1. Zr<sub>2</sub>HfTiO<sub>8</sub> in Immm, orthorhombic: DFT-PBEsol average distance from Hf to its 6 nearest neighbors 2.075 Å
2. BaSrHfTiO6 in Pmm2: DFT-PBEsol average distance from Hf to its 6 nearest neighbors 2.063 Å
3. HfTa<sub>3</sub>WC<sub>5</sub> in Imm2, orthorhombic: DFT-PBEsol average distance from Hf to its 6 nearest neighbors 2.254 Å
4. SnHf<sub>2</sub>SiO<sub>8</sub> in P-1, triclinic: DFT-PBE average distance from Hf to its 6 nearest neighbors 2.091 Å
5. Hf<sub>3</sub>Zr<sub>2</sub>N<sub>5</sub> in C2/m, monoclinic: DFT-PBE average distance from Hf to its 6 nearest neighbors 2.258 Å
6. CdHfO3 in Cm: DFT-PBEsol average distance from Hf to its 6 nearest neighbors 2.113 Å
7. HfZrTi<sub>2</sub>O<sub>8</sub> in C222, orthorhombic: DFT-PBE average distance from Hf to its 6 nearest neighbors 2.073 Å
8. HfSnPt<sub>2</sub>S<sub>8</sub> in C2/m, monoclinic: PBE+D3(BJ) average distance from Hf to its 6 nearest neighbors 2.555 Å, average distance from Sn to its 6 nearest neighbors 2.559 Å